Within DFT (PBE), IrTe2 in P-3m1, No. 164 is found to have a ρ of 9.845 g/cm³, an average nearest-neighbour interatomic distance of 2.670 Å, an a-axis lattice constant of 3.977 Å, a c-axis lattice parameter of 5.508 Å and an average distance from the Ir site to its 6 nearest neighbors of 2.670 Å. In the lab, it shows a density of 10.3 g/cm³ (X-ray density) and a = 3.93 Å (CdI2 type). Within DFT (PBEsol), Al4Ga3Sb5As2 in R3m, No. 160 is found to have a ρ of 4.662 g/cm³, an average nearest-neighbour interatomic distance of 2.579 Å, an a-axis lattice constant of 4.262 Å, a c-axis lattice parameter of 73.06 Å and an average distance from the Sb site to its 4 nearest neighbors of 2.642 Å. Within DFT (PBE), CdHgPbSe3 in P-6, No. 174 is found to have a ρ of 7.373 g/cm³, an average nearest-neighbour interatomic distance of 2.886 Å, an a-axis lattice constant of 7.315 Å, a c-axis lattice parameter of 3.680 Å and an average distance from the Cd site to its 6 nearest neighbors of 2.864 Å. TiO2 in Pnma, No. 62 was studied in DFT (PBEsol), where its ρ equals 2.647 g/cm³, its average nearest-neighbour interatomic distance equals 1.848 Å, its a-axis lattice constant equals 5.986 Å, its cell length b equals 3.770 Å, its c-axis lattice parameter equals 8.882 Å and its average distance from the Ti site to its 5 nearest neighbors equals 1.891 Å. In experiments on TiO2 (rutile, P42/mnm), the density is 4.2 g/cm³ (293 K).